* trigonal Ca4Nb2O9 in No. 158: r²SCAN net magnetization 0.00 μB per atom
* cubic thallium antimonide in No. 221: r²SCAN+rVV10 formation energy per atom 0.19 eV/atom
* tetragonal BeGaAlSe4 in No. 82, temperature: 300: Boltzmann equation in PET-MAD, on a structure that the potential relaxed and DFT didn't average lattice thermal conductivity at 300 K from the Boltzmann transport equation with a machine-learned potential 14.03 W/mK, κ_ph at 300 K along the most thermally conductive direction, from the BTE using a machine learning potential (MLP) 14.54 W/mK, lattice thermal conductivity along the least conductive direction at 300 K (BTE, machine-learned potential) 13.77 W/mK, κ_L anisotropy (max/min) at 300 K from the phonon BTE with an ML potential 1.06, isotropic average of κ_l at 300 K in the absence of isotopic disorder (MLFF-based Boltzmann transport calculation) 14.77 W/mK, average fractional linewidth Γ/ω at T = 300 K from the phonon BTE with an ML potential 0.59 %
* rhombohedral HfZrN2 in No. 166: isotropic Eliashberg theory in r²SCAN superconducting critical temperature T_c from the isotropic Eliashberg equations 12.7 K
* hexagonal HfI2 in No. 194, temperature: 600, bands: hse06, carriers: electrons, doping: 19: r²SCAN's bands fitted to HSE06's (with spin-orbit coupling) E_g used (HSE06+SOC) 0.77 eV
* hexagonal WMoTe4 in No. 187: HSE06 computed bandgap 1.20 eV
* cubic lithium barium hydride in No. 221: r²SCANh net magnetization 0.00 μB per atom
* monoclinic LuS2 in No. 12: r²SCAN net magnetization 0.00 μB per atom
* rhombohedral CdZn3B6O13 in No. 160: r²SCAN cell volume per atom 9.3 Å³/atom
* orthorhombic Cs4Na2Y2(O2)F10 in No. 69: r²SCAN+rVV10 density ρ 4.33 g/cm3, E_compound − E_competing phases 48 meV per atom, cohesive energy E_c 4.73 eV/atom
* tetragonal LaAg4Cd7 in No. 82: r²SCAN formation energy per atom -0.18 eV/atom
* orthorhombic SrBiCuTe3 in No. 62, temperature: 300: Boltzmann equation in PET-MAD, on a structure that the potential relaxed and DFT didn't average lattice thermal conductivity at 300 K from the Boltzmann transport equation with a machine-learned potential 0.66 W/mK, κ_ph at 300 K along the most thermally conductive direction, from the BTE using a machine learning potential (MLP) 1.01 W/mK, lattice thermal conductivity along the least conductive direction at 300 K (BTE, machine-learned potential) 0.44 W/mK, κ_L anisotropy (max/min) at 300 K from the phonon BTE with an ML potential 2.28, isotropic average of κ_l at 300 K in the absence of isotopic disorder (MLFF-based Boltzmann transport calculation) 0.66 W/mK, average fractional linewidth Γ/ω at T = 300 K from the phonon BTE with an ML potential 4.42 %
* monoclinic Sr4Sb2Se in No. 9, (021) facet: r²SCAN+rVV10 surface energy σ 0.66 J/m²
* orthorhombic CaDy3Ni6P6O2 in No. 51: r²SCAN cell volume per atom 14.3 Å³/atom
* Li2NdAgBi in P4/nmm: phonons alone in r²SCAN, at 300 K electron λ_mfp (300 K, r2SCAN) 6.0 nm
* rhombohedral Mo3SBr3 in No. 148: r²SCAN density ρ 5.25 g/cm3, E_compound − E_competing phases 315 meV per atom, cohesive energy E_c 3.87 eV/atom
* orthorhombic Cs5GeBi2As in No. 62: HSE06 formation energy per atom -0.41 eV/atom
* BaCu2O4 in Fmmm: r²SCAN+rVV10 density ρ 5.09 g/cm3, E_compound − E_competing phases 6 meV per atom, cohesive energy E_c 4.59 eV/atom
* α-Ta2C in P-3m1: r²SCAN density ρ 14.99 g/cm3, cohesive energy E_c 8.54 eV/atom, electronic density of states at the Fermi level N(E_F) 0.209 per eV per atom [expt.: density 15 g/cm³; Ta2C (hexagonal): cohesive energy 8.58 eV per atom (atomization energy from thermochemical data at 298 K)]
* hexagonal Ni3InGa2 in No. 191, compare: mixture: LDA against the same mixture LDA energy relative to the mixture of competing phases 5 meV per atom
* MgCuSn in F-43m: GGA-PBEsol formation energy per atom -0.19 eV/atom
* Li2FeAuO4 in P2/m: r²SCAN+U computed smallest direct band-gap energy E_g,dir 0.75 eV
* hexagonal Zr3NiRuRhIn3 in No. 174: linear response in r²SCAN λ 0.86
* NiPtPb2 in P-3m1: r²SCAN elastic shear modulus 39 GPa, modulus of elasticity in tension 104 GPa